compound; system; theory; remark; result
amorphous InGaZnO_x (In/Ga/Zn molar ratio 1/2/1); "Zn atom (neighbours O at 1.91, 1.94, 1.96 and 2.15 Å; nearest metal Ga at 2.90 Å; 3.14 Å from the defect) at an O vacancy (charge +2; the missing O was bonded to 3 Ga; nearest metals Ga at 2.0 Å, Ga at 2.1 Å, Ga at 2.2 Å, Zn at 2.7 Å and Zn at 3.1 Å)"; LAK ΔSCF on r2SCAN geometries; "not checked against measurements; a learned potential made the glass; without the cell's charged background, about 0.2 eV higher per unit of positive charge"; Zn 2p core-level binding energy shift relative to the Zn average in the defect-free film -0.26 eV
the reaction CH2NH2* → CH2NH* + H* on Al-terminated Al3Ta(110); -; rev-vdW-DF2; not checked against measurements; ΔE of reaction with adsorbates at infinite separation 0.58 eV
gaseous ZrCl3(acac); name: (acetylacetonato)trichlorozirconium; ωB97M-V//ωB97X-D3(BJ); -; "energy change on structural relaxation of the cation after vertical ionization -0.56 eV; energy of the optimised anion relative to the vertically formed anion -0.49 eV"
unmodified (-111) face of monoclinic-phase HfO2; reaction Hf* + 4 CH3SH(g) → Hf vacancy holding 4 H + Hf(SCH3)4(g) at a top Hf atom (originally bonded to 6 O), surface area of 1.31 nm² per cell; ωB97M-V//r2SCAN+rVV10; "r2SCAN+rVV10 missed its lab check on which materials etch; the last uptake includes an O atom's return to its site"; energy change of the overall reaction per etched atom 1.49 eV
amorphous Si3N4 with one added In atom; q = +2, midgap Fermi level, mean over the most stable site in each supercell; HSE06 on r2SCAN geometries; "not checked against measurements; a learned potential made the glass; the guest binds to a flaw of the glass in some cells; the glass settled further in some cells"; solution energy relative to a free indium atom 0.28 eV
HfO2 (polar orthorhombic Pca2₁) doped with Sr on 6.25% of the cation sublattice and charge-balanced by vacancies on 3.12% of O sites; (001) thin film under +2% biaxial strain, one quasirandom Hf30Sr2O62 supercell; r2SCAN+rVV10; -; "mass density ρ 9.786 g/cm³; effective polar phonon frequency 275 1/cm"
SiGe (F-43m) with P on 0.926% of the Ge sites (2.2×10²⁰ cm⁻³); ordered alloy, periodic array of neutral dopants, at the undoped r2SCAN lattice, no spin-orbit coupling; TASK on r2SCAN geometries; the same calculation in HSE06 missed its lab check; "height of the Fermi level above the valence band top 1.187 eV; optical effective mass of electrons m*_opt 0.314 m0; bare free-carrier plasmon energy 0.977 eV"
amorphous InGaZnO4 (cooled at 270 K/ps); "metal with a share of the trapped electrons at an O vacancy holding one H (charge -1; with two electrons trapped on metals)"; r2SCAN ΔSCF; "not checked against measurements; a learned potential made the glass; without the cell's charged background, about 0.2 eV higher per unit of positive charge; most sites may ionize in a larger cell; some sites include a lasting rearrangement of the glass; most sites are probably less stable than at charge +1"; "mean Ga 2p core-level binding-energy shift over 4 Ga sites (relative to the Ga mean in the defect-free film) -0.75 eV; minimum Ga 2p core-level binding-energy shift over 4 Ga sites (relative to the Ga mean in the defect-free film) -0.95 eV; ΔBE(Ga 2p) relative to the Ga mean in the defect-free film (max of 4 Ga sites) -0.64 eV"